Mg4CdSe2Te3 (space group C2/m), 1.5 GPa / PET-OMat-S (machine-learned potential) / average volume per atom: 24.4 Å³ per atom
C32H34N2O2Te2 (space group P-1) / r2SCAN+D3(BJ) (remark: doubtful) / electron effective mass m*: 2.69 mₑ